Computed values

At the PBE+D3(BJ) level, Mo4S3Se2Te3 [P3m1] shows a ΔE_f of -0.60 eV atom⁻¹. According to DFT (LDA), In2GaP3 [Imm2, No. 44] (uniaxial strain ε = +0.75% along [100]) has an atomic volume of 23.0 Å^3/atom.